Computed values

| Compound | Space group | Case | Functional | Remark | Result |
|---|---|---|---|---|---|
| strontium palladium silicide (SrPd2Si2) | I4/mmm | - | BLYP | - | density of states N(E) averaged over approximately E_F ± 0.2 eV 0.575 states/eV per atom |
| VSnS4 | C2/m | sheet, 2 layers | LDA | - | density of states N(E) averaged over approximately E_F ± 0.2 eV 0.406 states/eV per atom; spin polarisation of the electronic states near the Fermi level 58.18 %; largest local magnetic moment (spin contribution) 0.832 μ_B |
| Ga3N2P | P3m1 | - | HSE06 | - | density of states N(E) averaged over approximately E_F ± 0.2 eV 0.043 states/eV per atom |
| YScPt intermetallic | P-62m | - | r2SCAN | - | density of states N(E) averaged over approximately E_F ± 0.2 eV 0.987 states/eV per atom |
| fluorite-type PtSn2 | - | (110) surface plane, 11.4 Å thick | PBEsol | - | density of states N(E) averaged over approximately E_F ± 0.2 eV 0.443 states/eV per atom |
| Ir3Co4Pt intermetallic | P4mm | (110) surface plane, 5.6 Å thick | PBEsol | - | density of states N(E) averaged over approximately E_F ± 0.2 eV 1.669 states/eV per atom; spin polarisation of the electronic states near the Fermi level -12.69 %; largest local magnetic moment (spin contribution) 1.845 μ_B |
| YbNiAl intermetallic | P-62m | - | r2SCAN | doubtful | density of states N(E) averaged over approximately E_F ± 0.2 eV 1.490 states/eV per atom |
| Sc2SbBi | Pbcm | (100) surface, 8.3 Å film | r2SCAN+SOC | - | density of states N(E) averaged over approximately E_F ± 0.2 eV 0.215 states/eV per atom |
| MgSc3Pd2 intermetallic | - | (110)-oriented film, thickness ≈ 12 Å | HSE06 | - | density of states N(E) averaged over approximately E_F ± 0.2 eV 0.628 states/eV per atom |
| MgZr3Pt2PdAl2 | Amm2 | (010) surface, 12.4 Å film | BEEF-vdW | - | density of states N(E) averaged over approximately E_F ± 0.2 eV 0.828 states/eV per atom |
| WRh2 intermetallic | I4_1/amd | (101) surface plane, 7.6 Å thick | r2SCAN | - | density of states N(E) averaged over approximately E_F ± 0.2 eV 0.815 states/eV per atom |
| iron tungsten silicide (Fe5WSi4) | - | (110)-oriented film, thickness t ≈ 8 Å (ordered-cell indices), Os substitution at the outermost Fe sites | HSE06 | - | density of states N(E) averaged over approximately E_F ± 0.2 eV 0.296 states/eV per atom |
| calcium scandium selenide (CaScSe2) | P4/mmm | (110) surface plane, 5.6 Å thick | PBEsol | - | density of states N(E) averaged over approximately E_F ± 0.2 eV 0.495 states/eV per atom |
| MgTi2Nb intermetallic | P4/mmm | (110) surface plane, 9.3 Å thick | HSE06 | - | density of states N(E) averaged over approximately E_F ± 0.2 eV 0.956 states/eV per atom |
| iron silicide (Fe10Si) | C2/m | (100) surface plane, 5.0 Å thick | PBEsol | - | density of states N(E) averaged over approximately E_F ± 0.2 eV 1.141 states/eV per atom; spin polarisation of the electronic states near the Fermi level -51.74 %; largest local magnetic moment (spin contribution) 2.857 μ_B |
| InGa4Bi | - | (11-20) film, about 7 Å thick | HSE06 | doubtful | density of states N(E) averaged over approximately E_F ± 0.2 eV 0.349 states/eV per atom |
| TlSe-type InGaSe2 | I4/mcm | - | PBEsol | - | density of states N(E) averaged over approximately E_F ± 0.2 eV 0.103 states/eV per atom |
| Ta2W3 intermetallic | - | (001)-oriented film, approx. thickness: 8 Å, orientation: {100} (parent cubic basis), substitution: Nb for outermost W | PBEsol | - | density of states N(E) averaged over approximately E_F ± 0.2 eV 1.185 states/eV per atom |
| Ir3Rh intermetallic | - | (0001)-oriented film, approximately 11 Å thick, with Co on the outermost Ir sites | r2SCAN | - | density of states N(E) averaged over approximately E_F ± 0.2 eV 1.139 states/eV per atom; spin polarisation of the electronic states near the Fermi level -16.05 %; largest local magnetic moment (spin contribution) 2.210 μ_B |
| Ba5Ag intermetallic | P4/mmm | (110) surface plane, 5.9 Å thick | HSE06 | - | density of states N(E) averaged over approximately E_F ± 0.2 eV 1.039 states/eV per atom |
| aluminum bismuth sulfide (AlBiS2) | P2/c | (001) surface plane, 11.8 Å thick | TASK | - | density of states N(E) averaged over approximately E_F ± 0.2 eV 0.143 states/eV per atom |
| YSc2Al intermetallic | P4mm | - | r2SCAN | - | density of states N(E) averaged over approximately E_F ± 0.2 eV 1.140 states/eV per atom; mean carrier speed at the Fermi energy 2.090 10⁵ m/s |
| Ta2NbP3 | - | (10-10) film, about 10 Å thick ({11-20} on the underlying hexagonal axes), with Ti for the outermost Ta | PBEsol | - | density of states N(E) averaged over approximately E_F ± 0.2 eV 0.671 states/eV per atom |
| Co5Pt6Ni intermetallic | Immm | (001) surface plane, 11.3 Å thick | r2SCAN | - | density of states N(E) averaged over approximately E_F ± 0.2 eV 0.806 states/eV per atom; spin polarisation of the electronic states near the Fermi level -54.60 %; largest local magnetic moment (spin contribution) 2.243 μ_B |
| scandium nickel carbide (ScNiC2) | - | (100)-oriented film, approximately 8 Å thick, with Co on the outermost Ni sites | r2SCAN | - | density of states N(E) averaged over approximately E_F ± 0.2 eV 0.453 states/eV per atom |
| SnAsTe3 | R3m | two-dimensional (2D) nanosheet, number of layers: 1 | LDA | - | density of states N(E) averaged over approximately E_F ± 0.2 eV 0.524 states/eV per atom |
| titanium rhodium arsenide (TiRhAs) | P-62m | - | OFR2 | - | density of states N(E) averaged over approximately E_F ± 0.2 eV 0.588 states/eV per atom |
| Ga5Al7 | C2/m | (100) surface, 6.6 Å film | vdW-DF-cx | doubtful | density of states N(E) averaged over approximately E_F ± 0.2 eV 0.478 states/eV per atom |
| tantalum sulfide (Ta2S3) | P2_1/m | - | r2SCAN+SOC | - | density of states N(E) averaged over approximately E_F ± 0.2 eV 0.421 states/eV per atom |
| TaRuCo2 intermetallic | I4/mmm | (100) surface plane, 9.2 Å thick | r2SCAN | - | density of states N(E) averaged over approximately E_F ± 0.2 eV 1.177 states/eV per atom |
| Rh3CuZn2 | Cmmm | (010) surface, 12.6 Å film | HSE06 | - | density of states N(E) averaged over approximately E_F ± 0.2 eV 0.544 states/eV per atom |
| Ca5RhPd4 | P4/mmm | - | rev-vdW-DF2 | - | density of states N(E) averaged over approximately E_F ± 0.2 eV 0.392 states/eV per atom |